{"compound": "VNiB3", "space_group": "Cmcm", "system": "(131) surface, no spin", "method": "GGA-PBEsol", "surface energy [J m-2]": 2.3}
{"compound": "BaRh2Se4", "space_group": "Pmmn", "system": "(201) face", "method": "r2SCAN+rVV10", "surface energy [J m-2]": 0.8}
{"compound": "Hf2Sb", "space_group": "I4/mmm", "system": "(112) face", "method": "r²SCAN", "surface energy [J m-2]": 1.4}
{"compound": "β-NbO(PO4)", "space_group": "P21/c", "system": "(10-1) face", "method": "r²SCAN", "surface energy [J m-2]": 1.1}
{"compound": "Si5O4N4", "space_group": "Pmn21", "system": "(111) face", "method": "r²SCAN", "surface energy [J m-2]": 2.0}
{"compound": "Sr5H2Si2O8", "space_group": "P21/c", "system": "(10-2) surface", "method": "r²SCAN", "surface energy [J m-2]": 0.8}
{"compound": "Pb2P2S6", "space_group": "P21/c", "system": "(110) face", "method": "r²SCAN", "surface energy [J m-2]": 0.1}
{"compound": "Ag5Ga6O12", "space_group": "P-3m1", "system": "(10-12) surface", "method": "r²SCAN", "surface energy [J m-2]": 1.0}
{"compound": "Li3La3Sb4", "space_group": "I-43d", "system": "(100) face", "method": "r²SCAN", "remark": "may be polar", "surface energy [J m-2]": 0.7}
{"compound": "Al3Ti8N7", "space_group": "R-3m", "system": "(0001) face", "method": "r²SCAN", "surface energy [J m-2]": 2.5}
{"compound": "Au4Ge3P5", "space_group": "Pc", "system": "(100) surface", "method": "r²SCAN", "surface energy [J m-2]": 0.7}
{"compound": "Ti13Nb4O4N15", "space_group": "P-3m1", "system": "(0001) face", "method": "GGA-PBEsol", "surface energy [J m-2]": 0.0}
{"compound": "CsNaBa2Hg2Se2S2F2", "space_group": "C2/m", "system": "(010) surface", "method": "r2SCAN+rVV10", "remark": "may be polar", "surface energy [J m-2]": 0.8}
{"compound": "Zn6In5GaAs6Te6", "space_group": "P1", "system": "(11-2) face", "method": "r2SCAN+rVV10", "surface energy [J m-2]": 0.6}
{"compound": "Ca2As2O7", "space_group": "C2/c", "system": "(110) face", "method": "r²SCAN", "surface energy [J m-2]": 0.7}
{"compound": "Mg4MnTaN6", "space_group": "Fdd2", "system": "(102) face", "method": "r²SCAN", "surface energy [J m-2]": 1.3}
{"compound": "Zr3H5", "space_group": "C2/m", "system": "(001) face, another cut", "method": "r²SCAN", "surface energy [J m-2]": 1.7}
{"compound": "CsCl-type RuSi", "space_group": "Pm-3m", "system": "(210) surface", "method": "r²SCAN", "surface energy [J m-2]": 2.0}
{"compound": "Ta3V3C", "space_group": "Fd-3m", "system": "(111) face", "method": "r²SCAN", "surface energy [J m-2]": 2.7}
{"compound": "CoGa2Al6", "space_group": "P-62m", "system": "(10-11) face, no spin", "method": "r²SCAN", "surface energy [J m-2]": 1.1}
{"compound": "LiZnGeO2(BO3)", "space_group": "Pbam", "system": "(001) surface", "method": "r²SCAN", "surface energy [J m-2]": 0.9}
{"compound": "Ni3AuN", "space_group": "Pm-3m", "system": "(100) face", "method": "r²SCAN", "surface energy [J m-2]": 1.6}
{"compound": "SrPbIn2Ge8N14", "space_group": "P3", "system": "(0001) surface", "method": "r²SCAN", "remark": "may be polar", "surface energy [J m-2]": 1.4}
{"compound": "LuBi3O6", "space_group": "I-42m", "system": "(110) face", "method": "r²SCAN", "surface energy [J m-2]": 0.7}
{"compound": "NaScS2", "space_group": "R-3m", "system": "(10-14) face", "method": "r²SCAN", "surface energy [J m-2]": 0.5}
{"compound": "SrY4Si3O13", "space_group": "P1", "system": "(010) surface", "method": "r²SCAN", "surface energy [J m-2]": 1.1}
{"compound": "Ir10Be3Ga7", "space_group": "P4mm", "system": "(100) surface", "method": "r²SCAN", "surface energy [J m-2]": 1.9}
{"compound": "Zn12As7Te2", "space_group": "C2/m", "system": "(011) face", "method": "r²SCAN", "remark": "perhaps lowered by a distortion", "surface energy [J m-2]": 0.4}
{"compound": "Ca5O4Te", "space_group": "P21/m", "system": "(10-3) face", "method": "r²SCAN", "surface energy [J m-2]": 0.5}
{"compound": "ThSnTe3", "space_group": "Pnma", "system": "(100) face", "method": "r2SCAN+rVV10", "remark": "perhaps lowered by a distortion", "surface energy [J m-2]": 0.2}
{"compound": "Ti3N", "space_group": "P63/mmc", "system": "(10-10) surface", "method": "r²SCAN", "surface energy [J m-2]": 2.1}
{"compound": "ThAg35", "space_group": "P-6m2", "system": "(20-21) face", "method": "r²SCAN", "surface energy [J m-2]": 0.9}